CH$_{3}$CCH on the (110) surface of tungsten was studied in rev-vdW-DF2 (remark: this method missed its lab check), where its adsorbate binding energy (negative = attractive) equals -4.42 eV and its E$_{f}$ (vs. CH$_{4}$(g), H$_{2}$(g)) equals 0.42 eV.

the reaction Ni(CH3C(CH2)CH3)Cl* → NiCl* + CH3C(CH2)CH3* on Al/Ni-terminated NiAl(110) was studied in harmonic transition-state theory on rev-vdW-DF2 (remark: this method missed its lab check on barriers; only an estimate, as no saddle converged), where its log₁₀ of the forward rate constant k$_{f}$ (s⁻¹) at 200 °C equals -0.6, its log₁₀ of the forward rate constant k$_{f}$ (s⁻¹) at 300 °C equals 1.9, its log₁₀ of the forward rate constant k$_{f}$ (s⁻¹) at 400 °C equals 3.6 and its log10 of the backward rate constant in site⁻¹ s⁻¹ at 300 °C and unit coverages equals 6.9.

Within one-shot HSE06 on r2SCAN+rVV10 orbitals and geometries, free-standing α-Al$_{2}$O$_{3}$ in the corundum structure (R$\bar{3}$c, (11$\bar{2}$0) slab, thickness = 6 cation layers) (hkl in the 4.8 × 4.8 × 13.0 Å cell setting, O → 2 F substitution at a coverage of 2 per 36 Å² on each surface) (remark: not checked against measurements; the k-mesh can miss a band edge) is found to have an ionization energy averaged over both surfaces of 10.20 eV, a χ (mean of both faces) of 2.96 eV and a calculated energy band gap (counting any surface states) of 7.2 eV.

the surface reaction IrO$_{2}$_ads → IrO_ads + O_ads on single-crystal Ir(111) was studied in harmonic transition-state theory on optB88-vdW//rev-vdW-DF2 (remark: the same calculation in rev-vdW-DF2 missed its lab check on barriers), where its log₁₀ of the forward rate constant k$_{f}$ (s⁻¹) at 200 °C equals 6.0, its log₁₀ of the forward rate constant k$_{f}$ (s⁻¹) at 300 °C equals 7.2, its log₁₀ of the forward rate constant k$_{f}$ (s⁻¹) at 400 °C equals 8.0 and its log10 of the backward rate constant in site⁻¹ s⁻¹ at 300 °C and unit coverages equals 4.1.

chlorine transfer from adsorbed SiHCl to the Si-terminated (10$\bar{1}$1) surface of hexagonal MoSi$_{2}$ to form adsorbed SiH was studied in harmonic transition-state theory on RPBE//rev-vdW-DF2 (remark: the saddle has no imaginary mode on a rigid slab; the surface itself rearranges), where its log₁₀ of the forward rate constant k$_{f}$ (s⁻¹) at 200 °C equals 7.6, its log₁₀ of the forward rate constant k$_{f}$ (s⁻¹) at 300 °C equals 8.4, its log₁₀ of the forward rate constant k$_{f}$ (s⁻¹) at 400 °C equals 8.9 and its log10 of the backward rate constant in site⁻¹ s⁻¹ at 300 °C and unit coverages equals 5.6.

Interstitial O next to interstitial O in beta-Si3N4 [P63/m] (charge -1, spin 1/2, about C1 symmetry, nucleus: N with 1 N at 1.36 Å and 2 Si at 1.73 to 1.75 Å, 1.36 Å from the atom with the most spin) was studied in PBEsol on HSE06 geometries, where its ¹⁴N Fermi contact hyperfine constant equals -2.72 MHz, its nitrogen-14 anisotropic hyperfine parameter (A∥ − a)/2 equals 5.41 MHz and its Voronoi atomic spin population ρ equals 0.104 electrons.

Al substituting for B (AlB) in zinc-blende BP [F$\bar{4}$3m] (uncharged defects, concentration 1×10^20 cm^-3) was studied in r2SCAN + T-matrix and Boltzmann transport (remark: this method missed its lab check), where its mean phonon relaxation rate due to defect scattering at 1.5 THz equals 0.047 ns⁻¹, its mean phonon relaxation rate due to defect scattering at 2 THz equals 0.16 ns⁻¹, its mean phonon relaxation rate due to defect scattering at 3 THz equals 0.91 ns⁻¹, its mean phonon relaxation rate due to defect scattering at 4 THz equals 4.0 ns⁻¹, its mean phonon relaxation rate due to defect scattering at 6 THz equals 180 ns⁻¹ and its mean phonon relaxation rate due to defect scattering at 8 THz equals 140 ns⁻¹.

the polar dissociation of an isolated IrF$_{2}$Cl molecule to IrFCl⁺ and F⁻ by electron impact was studied in ωB97M-V//ωB97X-D3(BJ) (remark: not checked against measurements), where its thermochemical threshold E$_{th}$(0 K) equals 10.21 eV.

AlMe2Cl adsorbed on Si0.5Ge0.5(100)-(2×1), with one Cl on each dimer atom (non-dissociative adsorption, θ = 0.82 nm⁻²) was studied in ωB97M-V//r2SCAN+rVV10 (remark: not checked against measurements; one random arrangement of the alloy; at best metastable, as a reacted form is lower in r2SCAN+rVV10), where its adsorption energy relative to half a free dimethylaluminum chloride molecule, [AlMe2Cl]2 equals 0.09 eV.

An In atom (bonded to 6 O; 3.44 Å from the defect) at interstitial H (charge -1; as H on metal; nearest metals In at 1.9 Å, In at 1.9 Å, In at 2.7 Å, In at 2.7 Å and In at 3.4 Å) in am-In$_{2}$O$_{3}$ was studied in DFT-r2SCAN (remark: not checked against measurements; a learned potential made the glass; usually not the lowest form at this charge; includes a lasting rearrangement of the glass; without the cell's charged background, about 0.2 eV higher per unit of positive charge; with the core hole its sign may differ), where its initial-state In 1s core-level shift (CLS) from the mean In binding energy in the defect-free film equals -0.11 eV and its In 1s BE shift (initial state only, same atom, defective minus pristine) equals 0.01 eV.

The etch step (*Si)3Si• + HF(g) → (*Si)3SiF + H(g) (the dangling bond taking F from HF) on (111) surface of silicon with one H atop every top-layer Si atom (surface unit cell of 1.15 nm²) was studied in r2SCAN+rVV10, where its bond length of the newly formed Si–F bond in the product state equals 1.62 angstrom.

Within RPBE-D3//r2SCAN+rVV10, NH3 adsorbed on bare Ge(100), with buckled dimers (p(2×2)) (coverage 0.78 per nm², intact) (remark: the same calculation in r2SCAN+rVV10 missed its lab check) is found to have an electronic adsorption energy ΔE$_{ads}$, exothermic negative of -0.88 eV.

Within rev-vdW-DF2, Al(dmap)(CH3)2 adsorbed on Al-terminated θ-CuAl2(001) (dmap: 1-dimethylamino-2-propoxide) is found to have an intramolecular C–O bond length of the adsorbed species of 1.45 angstrom and a largest C-N bond length inside the adsorbate of 1.49 angstrom.

Within HSE06 on r2SCAN geometries, an O atom (bonded to 2 In and 2 Zn; 3.64 Å from the defect) at interstitial H (charge +1; as a hydroxyl; nearest metals Zn at 2.4 Å, Zn at 2.5 Å, In at 2.5 Å, Zn at 2.5 Å and Ga at 2.6 Å) in non-crystalline In–Ga–Zn oxide with [In]:[Ga]:[Zn] = 5:1:6 (remark: such values missed their lab check; a learned potential made the glass) is found to have a ¹⁷O C_Q of 2.87 MHz.

W–O bond cleavage in WO$_{2}$(OH)-OWO$_{2}$OH (WO$_{3}$ cluster model) by HO$_{2}$⁻ in aqueous solution with the anion's O–O bond left intact (plus 3 explicit H2O, etchant conc. 1 M, route beginning with attachment of the incoming group to the metal) was studied in ωB97M-V/SMD//B3LYP-D4 (remark: this method missed its lab check; the vibrations don't confirm a saddle; includes the metal's uptake of water; the metal may hold too few waters; forms with a further bridge, which can be much lower, were left out), where its Gibbs energy of activation Δ‡G for TS1 measured from the isolated reactants (formation of the W-O bond, 25 °C) equals -72.7 kJ mol⁻¹.

[Zn(H$_{2}$NSO$_{3}$)(H$_{2}$O)$_{5}$]+ in water (octahedral, singlet, ligand bound by 1 amide N; ligand, in any protonation state: sulfamate) was studied in B3LYP-D4/C-PCM with no outer waters, where its max. harmonic vib. freq. equals 3823 cm-1.